DFT results

cubic BAs (space group F-43m), point defect Pb_{B} by DD-RSH-CAM (remark: this charge state isn't settled) -> d_NN(Pb–As) at q = 0 2.46 Å, Pb dopant offset from the lattice site at q = 0 0.09 Å